* amorphous SiO2 with 4.1 OH per nm², reaction O-H* + (O)2GaEt* → (O)3Ga* + C2H6 (later ligand exchange; following O-H* + GaEt3 → O-GaEt2* + C2H6 and then O-H* + O-GaEt2* → (O)2GaEt* + C2H6; the grafted Ga is bonded to two O of the surface), 1.45 nm² cell: HSE06-D3(BJ)//r2SCAN+rVV10 (remark: r2SCAN+rVV10 missed its lab check on barriers; may be largely strain; one patch of a glass that a learned potential made) barrier height 1.94 eV, reverse barrier from the adsorbed products 1.18 eV